Computed values

BLYP gives B2 TiCu (starting prototype: CsCl) (remark: doubtful: it includes the strain energy of another functional's geometry) a ΔE (vs. P-6m2 phase) of -124.7 meV per atom.
PBEsol gives BeSiN2 (beryllium silicon nitride) (space group P3m1) (remark: doubtful: it includes the strain energy of another functional's geometry) a ΔE (vs. P-6m2 phase) of -946.8 meV per atom.
MS2 gives GaS (gallium(II) sulfide) (space group P63/mmc) (starting prototype: NiAs) (remark: doubtful: it includes the strain energy of another functional's geometry) a ΔE (vs. P-6m2 phase) of 308.6 meV per atom.
MACE-MPA-0 (machine-learned potential) predicts that MoNbN2 (space group I41/amd) has a ΔE (vs. P-6m2 phase) of 131.5 meV per atom.